Mo (Im-3m), Ar on Mo's site at the 1/2⟨111⟩ 71° mixed dislocation, Burgers vector 1/2⟨111⟩, line along ⟨111⟩, glide plane (110), one defect per 8.1 Å of line by GGA-PBEsol (remark: the same calculation in r2SCAN missed its lab check in other metals) => Eb to the dislocation, positive if attractive 1.81 eV
Ge (#227), P_Ge at the 90° Shockley partial, Burgers vector 1/6⟨112⟩, line along ⟨110⟩, glide plane (111), core structure: glide set, with the single-period reconstruction, one defect per 16.1 Å of line by HSE06 on r2SCAN geometries (remark: the same calculation in r2SCAN missed its lab check in Si; an electronic state is unsure) => defect–dislocation binding energy at midgap EF, q = -1 at the core and q = +1 in the bulk, positive for attraction 0.44 eV, Eb to the dislocation (q = +1, Eb > 0 attractive) 0.40 eV